When a (101) slab of barium bismuth oxide (Ba₇Bi₃O₂) (space group #139) (BaO-terminated, with Ba beneath) is calculated with r2SCAN+rVV10, the E_vac − E_F is 2.3 eV.

When Hg₃SeS₂(001) surface (space group #36) (terminated by half a layer of Hg, with SeS₂ beneath) is calculated with r2SCAN+rVV10, the E_vac − E_F is 5.1 eV.

When intermetallic Sc₃PdPt₂In₃(112̄1) surface (space group #189) (Pd-terminated, with In beneath) is calculated with DFT (r2SCAN), the E_vac − E_F is 4.2 eV.

We ran DFT (r2SCAN) on a (001) slab of titanium vanadium carbide (TiV₂C₂) (space group #71) (terminated by half a layer of Ti, with C beneath) and found that its E_vac − E_F is 2.6 eV.

When intermetallic Rh₃ZnIn₃(101̄1) surface (space group #166) (RhIn₂-terminated, with Rh₂ZnIn beneath) is calculated with DFT (r2SCAN), the E_vac − E_F is 4.5 eV.

We ran DFT (r2SCAN) on intermetallic Nb₆RuPd(110) surface (space group #200) (terminated by half a layer of Nb, with 2 Nb and RuPd beneath) and found that its E_vac − E_F is 3.9 eV.

When a (110) slab of uranium technetium germanide (U₄Tc₇Ge₆) (space group #229) (terminated by 2 Tc, with 2 Ge beneath) is calculated with DFT (r2SCAN), the E_vac − E_F is 4.3 eV.

We ran DFT (r2SCAN) on intermetallic Hf₂Al₃(111) surface (space group #43) (Al-terminated, with Al and Hf beneath) and found that its E_vac − E_F is 4.4 eV.

We ran DFT (r2SCAN) on the (110) surface of Sr5Pd2In (space group I4/mcm) (ending in half a plane of Sr4Pd2 over Pd) and found that its E_vac − E_F is 2.3 eV.

We ran DFT (r2SCAN) on cubic Co₂NbSn(111) surface (terminated by half a layer of Nb, with Co beneath) and found that its E_vac − E_F is 3.2 eV.

When intermetallic BaPdSn(001) surface (space group #14) (Pd-terminated, with BaSn beneath) is calculated with DFT (r2SCAN), the E_vac − E_F is 3.2 eV.

We ran DFT (r2SCAN) on intermetallic Y₄ScRh₅(001) surface (space group #123) (terminated by half a layer of Y, with Rh, Y, Rh and Sc beneath) and found that its E_vac − E_F is 2.3 eV.

When a (100) slab of lithium platinum antimonide (Li₂PtSb) (space group #216) (LiSb-terminated, with LiPt beneath) is calculated with DFT (r2SCAN), the E_vac − E_F is 4.0 eV.

When the (100) surface of W3Mo (space group Fm-3m) (ending in 2 W over WMo) is calculated with DFT (r2SCAN), the E_vac − E_F is 4.1 eV.

We ran DFT (r2SCAN) on the (110) surface of Ce3Ga4Cl (space group I4/mcm) (ending in half a plane of Ce2Cl2 over Ce) and found that its E_vac − E_F is 2.7 eV.

When intermetallic Y₆PdZn₅(100) surface (space group #71) (Y₆PdZn₅-terminated, with Y₆PdZn₅ beneath) is calculated with DFT (r2SCAN), the E_vac − E_F is 3.5 eV.

We ran DFT (r2SCAN) on the (0001) surface of Sc2Pt4GaAl (space group P-3m1) (ending in Sc over Pt and Al) and found that its E_vac − E_F is 2.4 eV.

We ran DFT (r2SCAN) on a (100) slab of manganese cobalt boride (Mn₂Co₂₁B₆) (space group #225) (B-terminated, with 4 Co beneath) and found that its E_vac − E_F is 4.6 eV.

We ran DFT (r2SCAN) on intermetallic FeCo₂Al₃(001) surface (space group #123) (Fe-terminated, with Al beneath) and found that its E_vac − E_F is 4.3 eV.

We ran DFT (r2SCAN) on cubic Laves phase lanthanum dialuminide(111) surface (La-terminated, with 3 Al beneath) and found that its E_vac − E_F is 1.6 eV.

We ran DFT (r2SCAN) on BaMo₂(PO₄)₃(101̄1) surface (space group #167) (PO₂-terminated, with O beneath) and found that its E_vac − E_F is 5.3 eV.

When α-Na₂MgPb(101̄1) surface (Na-terminated, with NaMg beneath) is calculated with DFT (r2SCAN), the E_vac − E_F is 2.7 eV.

We ran DFT (r2SCAN) on intermetallic La₂Rh₃Sn₅(110) surface (space group #72) (RhSn-terminated, with 2 Sn beneath) and found that its E_vac − E_F is 4.4 eV.

We ran r2SCAN+rVV10 on a (001) slab of chromium titanium telluride (Cr₂TiTe₄) (space group #12) (Cr-terminated, with Te beneath) and found that its E_vac − E_F is 4.0 eV.